{"formula": "β-gallium(II) sulfide", "sg": "P6₃/mmc", "case": "neutral gallium-on-sulfur antisite defect, 32-atom cell", "xc": "PBE+D3(BJ)", "remark": "doubtful: the moment doesn't fit the electron count, so bands are partly filled on this k-mesh", "net spin moment of the cell [μB]": 0.556, "largest spin moment on one atom [μB]": 0.074}
{"formula": "hafnium diselenide", "case": "phosphorus at the selenium position in a sheet, under -0.8% of biaxial strain in its plane, 7.14% P", "xc": "PBEsol", "remark": "doubtful", "net spin moment of the cell [μB]": 0.378, "largest spin moment on one atom [μB]": 0.019}
{"formula": "zinc-blende ZnSe", "sg": "F-43m", "case": "In substituting for Zn, 1 in 16", "xc": "PBEsol", "remark": "doubtful", "net spin moment of the cell [μB]": 0.923}
{"formula": "Ru₄Pb₃Si", "sg": "R3", "case": "neutral silicon-site vacancy, 32-atom cell", "xc": "r2SCAN", "remark": "doubtful: the moment doesn't fit the electron count, so bands are partly filled on this k-mesh", "net spin moment of the cell [μB]": 1.483, "largest spin moment on one atom [μB]": 0.279}
{"formula": "silver copper sulfide", "sg": "Cmcm", "case": "neutral sulfur-on-silver antisite defect, 24-atom cell", "xc": "r2SCAN", "remark": "doubtful", "net spin moment of the cell [μB]": 0.006, "largest spin moment on one atom [μB]": 0.000}
{"formula": "manganese silicon nitride", "sg": "Pna2₁", "case": "antimony at the silicon position, 1 in 8", "xc": "r²SCAN+rVV10", "net spin moment of the cell [μB]": 1, "largest spin moment on one atom [μB]": 3.908}
{"formula": "ordered MgSn₀.₅Si₀.₅O₃", "sg": "R3", "case": "aluminum at the silicon position, 1 in 4", "xc": "r²SCAN+D3(BJ)", "net spin moment of the cell [μB]": 0.978, "largest spin moment on one atom [μB]": 0.064}
{"formula": "CdO", "sg": "Fm-3m", "case": "neutral Cd vacancy, 32-atom cell", "xc": "PBEsol", "net spin moment of the cell [μB]": 2.027, "largest spin moment on one atom [μB]": 0.135}
{"formula": "AlGa2N3", "sg": "Imm2", "case": "neutral Al vacancy, 30-atom cell", "xc": "r2SCAN", "net spin moment of the cell [μB]": 3, "largest spin moment on one atom [μB]": 0.503}
{"formula": "KAuS", "sg": "Cmcm", "case": "bismuth at the sulfur position, 1 in 8", "xc": "PBEsol", "net spin moment of the cell [μB]": 1, "largest spin moment on one atom [μB]": 0.177}
{"formula": "M'-yttrium tantalate", "case": "neutral hydrogen interstitial, 24-atom cell", "xc": "PBE", "net spin moment of the cell [μB]": 1}
{"formula": "Si2N2O", "sg": "Cmc21", "case": "Se substituting for N, 1 in 12", "xc": "PBEsol", "net spin moment of the cell [μB]": 1, "largest spin moment on one atom [μB]": 0.101}
{"formula": "thallium vanadium sulfide", "sg": "I4̄3m", "case": "iodine at the sulfur position, 1 in 16", "xc": "PBEsol", "net spin moment of the cell [μB]": 1, "largest spin moment on one atom [μB]": 0.660}
{"formula": "tausonite (strontium titanate)", "case": "indium at the titanium position, 25% In", "xc": "LDA", "remark": "doubtful", "net spin moment of the cell [μB]": 0.000, "largest spin moment on one atom [μB]": 0.000}
{"formula": "spinel silicon nitride", "case": "aluminum at the silicon position (6-fold site), 1 in 12", "xc": "PBE+D3", "remark": "doubtful: the moment doesn't fit the electron count, so bands are partly filled on this k-mesh", "net spin moment of the cell [μB]": 0.536, "largest spin moment on one atom [μB]": 0.092}
{"formula": "niobium pentoxide", "sg": "Pbam", "case": "neutral fluorine interstitial, 28-atom cell", "xc": "PBEsol", "net spin moment of the cell [μB]": 1, "largest spin moment on one atom [μB]": 0.357}
{"formula": "rhombohedral lanthanum aluminate", "sg": "R3̄c", "case": "cadmium at the aluminum position, 1 in 8", "xc": "SCAN", "net spin moment of the cell [μB]": 1, "largest spin moment on one atom [μB]": 0.108}
{"formula": "Sb2O5", "sg": "Cmcm", "case": "N substituting for O (site 3 of 3), 1 in 30", "xc": "PBE+D3(BJ)", "net spin moment of the cell [μB]": 1, "largest spin moment on one atom [μB]": 0.626}
{"formula": "bismuth oxybromide", "case": "tin at the bismuth position in a sheet, 1 in 8", "xc": "PBEsol", "net spin moment of the cell [μB]": 1, "largest spin moment on one atom [μB]": 0.345}
{"formula": "ordered In₀.₇₅Al₀.₂₅P₀.₂₅As₀.₇₅", "sg": "P3m1", "case": "neutral indium-site vacancy (site 1 of 3), 32-atom cell", "xc": "PBE+D3", "remark": "doubtful", "net spin moment of the cell [μB]": 0.918}
{"formula": "Ca₃PbF₈", "sg": "P4/mmm", "case": "bismuth at the lead position, 1 in 4", "xc": "r2SCAN", "remark": "doubtful", "net spin moment of the cell [μB]": 1, "largest spin moment on one atom [μB]": 0.178}
{"formula": "ordered Sn₀.₅Si₀.₅O₂", "sg": "Cmmm", "case": "nitrogen at the oxygen position (4-fold site), 6.25% N", "xc": "PBEsol", "net spin moment of the cell [μB]": 0.999, "largest spin moment on one atom [μB]": 0.574}
{"formula": "NbPO5", "sg": "P4/nmm", "case": "Hf substituting for Nb, 1 in 4", "xc": "HSE06", "remark": "doubtful: a missing or small moment may come from starting with too little spin, or none", "net spin moment of the cell [μB]": 0.000, "largest spin moment on one atom [μB]": 0.002}
{"formula": "ilmenite-type MnNiO₃", "sg": "R3̄", "case": "magnesium at the manganese position, 25% Mg", "xc": "PBE", "remark": "not the ground state", "net spin moment of the cell [μB]": 15, "largest spin moment on one atom [μB]": 2.898}